formula, space group, system, method, remark, result
cadmium diphosphide (CdP2), "Pna2_1, no. 33", "Br_{P} center (site 2 of 2), 1 out of 16", LDA, doubtful: it includes the strain energy of another functional's geometry, ΔE_sub 0.19 eV
Co2V2O7, C2/m, "(010) surface, 12.7 Å film", HSE06, -, theoretical E_gap 3.02 eV